| crystal | case | functional | Co-F distance [Å] | Co-C distance (center to ligand) [Å] | C-Co-C angle [degrees] | smallest C-Co-F angle [degrees] | largest C-Co-F angle [degrees] |
|---|---|---|---|---|---|---|---|
| gaseous CoF(CO)2⁺ | quartet, cation of: dicarbonylfluorocobalt | ωB97X-D3(BJ) | 1.716 | 2.085 | 114 | 116 | 117 |